DFT results

r2SCAN+rVV10 gives tetragonal (P42/nmc) ZrO₂ doped with 6.25 at.% Ge (cation basis) (in-plane cell vectors of the polar phase's (111) plane scaled by -3% biaxial strain, own orientation of lowest energy, one special quasi-random Zr₃₀Ge₂O₆₄ cell) (remark: this method missed its lab check; the tetragonal cell is distorted, and is tetragonal only on average) an energy relative to the antipolar Pbca film of -58.7 meV per formula unit.